DFT results

With PET-OMAD-S+D3(BJ) (machine-learned potential), we obtain for InGaSSe (R3m, #160) a lowest zone-center optical phonon frequency (negative if imaginary) of 43.24 cm⁻¹.
Calculations on TiMoN2 (P-3m1) with MACE-MPA-0 (machine-learned potential) yield a lowest zone-center optical phonon frequency (negative if imaginary) of 168.6 cm⁻¹.
Calculations on Li4CdP2 (R-3m, #166) with GGA-PBE yield a lowest zone-center optical phonon frequency (negative if imaginary) of 56.19 cm⁻¹.
Calculations on MgCd4Se3Te2 (R3m, #160) with MACE-MPA-0+D3(BJ) (machine-learned potential) yield a lowest zone-center optical phonon frequency (negative if imaginary) of 19.81 cm⁻¹.
With PET-OMat-S (machine-learned potential), we obtain for Ti2BC (P21/m, #11) a lowest zone-center optical phonon frequency (negative if imaginary) of 214.1 cm⁻¹.
Calculations on Ga3SbS4 (I4/mmm) with SevenNet-0 (machine-learned potential) yield a lowest zone-center optical phonon frequency (negative if imaginary) of -127.3 cm⁻¹.
Calculations on MoGaSi (P3212) with PET-OMAD-S (machine-learned potential) yield a lowest zone-center optical phonon frequency (negative if imaginary) of 112.7 cm⁻¹.
Calculations on SnGeSi4 (Imm2, #44) with GGA-PBEsol yield a lowest zone-center optical phonon frequency (negative if imaginary) of 66.83 cm⁻¹.
With GGA-PBE, we obtain for Mg2CdZnO4 (P3m1, #156) a lowest zone-center optical phonon frequency (negative if imaginary) of 55.14 cm⁻¹.
Calculations on Fe2CoAu (Pmmm, #47) with EAM (force field) (remark: doubtful: it relaxed to a cell whose proportions differ from the given one's by over 8%) yield a lowest zone-center optical phonon frequency (negative if imaginary) of 84.08 cm⁻¹.
Calculations on MnFe2Ni3 (P2/m) with PET-OMat-S (machine-learned potential) yield a lowest zone-center optical phonon frequency (negative if imaginary) of 112.8 cm⁻¹.
With MACE-MPA-0 (machine-learned potential), we obtain for LuHf2Zr (P-6m2, #187) a lowest zone-center optical phonon frequency (negative if imaginary) of 44.73 cm⁻¹.
With PET-MAD-S 1.6 (machine-learned potential), we obtain for SnGe2STe2 (Cm, #8) a lowest zone-center optical phonon frequency (negative if imaginary) of 57.21 cm⁻¹.
With MACE-MPA-0 (machine-learned potential), we obtain for Y2CSe (R-3m) a lowest zone-center optical phonon frequency (negative if imaginary) of 130.5 cm⁻¹.
Calculations on Mn2AuAl (Pmmm, #47) with GGA-PBEsol yield a lowest zone-center optical phonon frequency (negative if imaginary) of 127.6 cm⁻¹.
With SevenNet-l3i5 (machine-learned potential), we obtain for Au3CuSn4 (C2/m) a lowest zone-center optical phonon frequency (negative if imaginary) of 31.08 cm⁻¹.